harmonic transition-state theory on RPBE//rev-vdW-DF2 run on reaction Ru(C6H6)(chd)* → Ru(chd)* + C6H6* on Ru(10-15) precovered with 1.2 chd per nm², 1.69 nm² cell, chd: 1,3-cyclohexadiene (remark: DFT didn't follow the whole path; may be too fast, as any rise to the separated fragments isn't counted) finished: log₁₀ of the reaction probability per gas-surface collision at 300 °C, without blocking by the layer = -5.3
harmonic transition-state theory on r²SCAN+rVV10//rev-vdW-DF2 run on the reaction (CH3)3CNH2* → (CH3)3CNH* + H* on Mo(110) precovered with 5.3 I per nm², 1.12 nm² cell (remark: the same calculation in rev-vdW-DF2 missed its lab check on clean surfaces' barriers; the layer rearranges into a higher form than its reference, and a lower one may exist; any barrier to entering the layer is left out; may be too fast, as any rise to the separated fragments isn't counted) finished: log₁₀ of the reaction probability per gas-surface collision at 300 °C, without blocking by the layer = -5.1
harmonic transition-state theory on RPBE//rev-vdW-DF2 run on CH3CH2I* → CH2CH2I* + H* on acac-precovered Rh(111) (1.9 acac/nm²), 1.57 nm² cell, acac: acetylacetonate (remark: any barrier to entering the layer is left out) finished: log₁₀ of the reaction probability per gas-surface collision at 300 °C, without blocking by the layer = -16.2
harmonic transition-state theory on RPBE//rev-vdW-DF2 run on reaction Ir(hfac)(CO)2* → Ir(CO)2* + hfac* on Ir(111) precovered with 5.6 NH per nm², 1.61 nm² cell, hfac: hexafluoroacetylacetonate (remark: the layer has a lower arrangement that the search missed; the barrier may be too high, as the path starts above the reactants' lowest state; counts from the reactant's rearranged layer; the top may be too high, as its layer is in a higher form than the reactant's; the search may have missed a lower arrangement of the layer; may be too fast, as any rise to the separated fragments isn't counted) finished: log₁₀ of the reaction probability per gas-surface collision at 300 °C, without blocking by the layer = -24.4